DFT results

Q: What does r²SCAN+rVV10 give for C12H11ClN4O2Pd (space group C2/m)?
A: The hole effective mass along [100] is 19 m₀ and the b-axis hole mass mh,b is 36 m₀.

Task: estimate the r²SCAN+U+rVV10 result for the cesium rubidium nickel chloride CsRbNiCl4 (space group P2_1/m).
Answer: mean atomic volume 30 Å³ per atom

Task: estimate the DFT (r2SCAN) result for the chromium tin selenide CrSnSe3 (space group R-3).
Answer: total magnetic moment per atom 0.5 μ_B/atom

Q: What does DFT (r2SCAN) give for the magnesium rhodium germanide Mg2Rh3Ge (space group Cmmm)?
A: The unscreened intraband plasma energy is 4.47 eV, the lowest of the three principal unscreened plasma energies is 4.04 eV, the energy of the lowest-lying plasmon is 18.52 eV, the −ε1/ε2 at 633 nm is 0.04, the percentage of solar radiation absorbed by an opaque slab is 44 % and the visible transmittance T_vis at a film thickness of 10 nm is 26 %.